Q: What does LDA give for BN [F-43m] (+1% biaxial strain in the (111) plane, other dimensions held)?
A: The energy relative to the unstrained structure is 3.916 meV per atom and the average in-plane stress (tensile positive) is 10.68 GPa.

Q: What does LDA give for IrB [P6₃/mmc]?
A: The near-Fermi-level density of states (DOS, window half-width ≈ 0.2 eV) is 0.140 states/eV per atom.

Task: estimate the HSE06 result for Li2AgF3 [Immm].
Answer: calculated Eg (direct) 4.542 eV

Task: estimate the r2SCAN+rVV10 result for SnCdSeTe [Pmn2₁].
Answer: V/N 27 Å3/atom